Formula; Symmetry; Case; Method; Density of states within about 0.4 eV of the Fermi energy [states/eV per atom]
Y₃Fe₄Si₄; I4̄3m; neutral V_{Y}, simulation box of 33 atoms; MS-PBEl; 0.827
Sc₂AgGa; Fm3̄m; Pt_{Ga}, 1 of 8 replaced; r²SCAN; 0.681